First-principles data

Crystal, Symmetry, Case, Method, Binding energy of one added He atom [eV], Volume that one added He atom takes up [Å³], Change of the cell's net moment with one He atom added [μB]
trigonal Zr4MgC2N3, P3m1, helium interstitial (He_i), r²SCAN, -1.31, 2.4, 0.00
rhombohedral TaZrC2, R-3m, helium interstitial (He_i), r²SCAN, -4.68, 5.1, 0.00
orthorhombic NiNb3Si3, Immm, helium interstitial (He_i), r²SCAN, -2.37, 4.2, 0.00
La3Ta2N6, I4/mmm, interstitial He, r²SCAN, -0.93, 3.1, 0.00
Zr4Cu7Al4, I-42m, interstitial He, r²SCAN, -1.82, 4.5, 0.00
tetragonal Zr8N5, P-4m2, helium interstitial (He_i), r²SCAN, -2.77, 4.1, 0.00
Zr3Nb2Al3, P63/mcm, interstitial He, r²SCAN, -2.14, 8.9, 0.00
ZrTiC, F-43m, interstitial He, r²SCAN, -1.75, 2.7, 0.00
tetragonal Sn2NiNb4Si, I4/mcm, helium interstitial (He_i), r²SCAN, -3.22, 8.1, 0.01
rhombohedral Al4Zr2C5, R-3m, helium interstitial (He_i), r²SCAN, -1.90, 3.2, 0.00
YZrSi2, Pmmn, interstitial He, r²SCAN, -1.61, 3.2, 0.00
gamma titanium aluminide, -, helium interstitial (He_i), r²SCAN, -3.55, 8.7, 0.73